Ni(111) (clean surface), ordered monolayer of the phosphonic acid C7H9O3P (R-PO(OH)2 → RPO3H* + ½ H2, R = benzyl), packing density 3.85 molecules/nm², 2 per supercell by r2SCAN+rVV10 on rev-vdW-DF2 geometries (remark: this kind of calculation missed its lab check; such changes were mostly too negative) -> change in work function on coating -1.76 eV
4H-SiC, substitutional scandium on the silicon site neighboring substitutional vanadium on the silicon site, Si(k) and Si(k) sites, total magnetization 1 μ_B (q = +1) and 0 μ_B (q = 0), metastable structure at q = 0 by HISS (remark: such barriers missed their lab check, and real ones can be far lower) -> classical capture barrier from the configuration-coordinate curves (hole capture at charge 0) 0.02 eV, Marcus capture barrier (hole capture at charge 0) 0.02 eV